First-principles data

Within the mean of r2SCAN and BEEF-vdW, oxygen on two atomic layers of rhodium supported on the (0001) face of ruthenium is found to have a O adsorption energy at 1/4 ML of -2.11 eV, a O adsorption energy from 1/4 to 1/2 ML of -1.36 eV, a O adsorption energy from 1/2 to 1 ML of -0.67 eV, a change in work function at 1/4 ML of 0.43 eV, a upright O vibration at 1/4 ML of 483 cm⁻¹ and an energy of swapping the top two layers under oxygen of 0.00 eV/atom.

Within the mean of r2SCAN and BEEF-vdW, an O adlayer on a monolayer Ru film on Pd(111) under an imposed strain of +0.8% is found to have a O adsorption energy at 1/4 ML of -3.35 eV and an energy of swapping the top two layers under oxygen of 0.47 eV/atom.

the oxygen diffusion step around site 10 (Si–O–Si = 134° and 118°) of (001)Si/SiO₂ interface model A at a strain of +7.0%, following CH₂–Si(IV)–CH₂ with both CH₂ units on O sites was studied in HSE06, where its energy change in the hop equals -0.400 eV and its migration barrier equals 4.31 eV.

Si(001)/SiO₂ interfacial As hop (path Si⁰-Si³⁺-O, model B, entry #5, r(Si-Si) = 2.34 Å, θ(Si-O-Si) = 137°, strain +0.4%) was studied in HSE06 (CP2K, on relaxed structures), where its energy change in the hop equals 1.79 eV.

Within CCSD(T) at the basis limit, the insertion Si(OH)₂ + H₃Si–PH₂ → H₃Si–Si(OH)₂–PH₂ is found to have a binding energy of the complex of 12.74 kJ/mol, an insertion barrier of 85.51 kJ/mol and a reaction energy of -120.40 kJ/mol.

Within LDA (CP2K, on a learned potential's structure, mesh ang: 28, transmission mesh ang: 130), a Cu Σ3(111) grain boundary with O at interstitial site 3 (3-fold supercell) is found to have a specific resistance of 1.643 fΩ m².

Within r2SCAN (VASP, relaxed, arrangements: 3), the Si diffusion step along the Si(I)-O-Si(IV) linkage at the Si(110)-SiO₂ boundary strained by +1.7% (structure A, across 28, 150° Si-O-Si angle) is found to have an energy change in the hop of 1.11 eV.

Within CCSD(T) (Psi4, basis: cc-pV(T+d)Z), the insertion CCl(NH₂) + H₃Si–SiH₃ → H₃Si–CCl(NH₂)–SiH₃ is found to have an insertion barrier of 47.00 kJ/mol.